First-principles data

* Ta11Nb in Cmmm, (010) surface plane, 13.9 Å slab: optPBE-vdW (remark: doubtful: it includes the strain energy of another functional's geometry) surface formation energy 2.47 J/m²
* W2Mo2S3Te5 in P3m1: SCAN+rVV10 E_form -0.38 eV atom⁻¹